Computed values

With HSE06 (partly with r²SCAN force constants) + T-matrix and Boltzmann transport, we obtain for Si-site W in 3C-silicon carbide (space group F-43m, No. 216) (defects of charge +2, ignoring scattering from mobile carriers) (remark: the same calculation in r2SCAN missed its lab check on dopants that give free carriers; the defect's scattering is probably a little low; rough, as it's largely extrapolated to long waves; from a small supercell, whose images affect the defect strongly) a κ_L at 300 K with 1 × 10²¹ defects/cm³ of 44.3 W/(m·K).